Simulation summary

PdSr2 in Pnma by hybrid DFT (HSE06) => calculated band-gap energy 0.0 eV
HfZrAg2 in Cmm2 by hybrid DFT (HSE06) => calculated band-gap energy 0.0 eV
AlPtTh(10-10) slab in P-62m, 18.7-Å-thick slab by hybrid DFT (HSE06) => calculated band-gap energy 0.0 eV
HfGa2CdO6 in P-3m1 by HISS => calculated band-gap energy 3.6 eV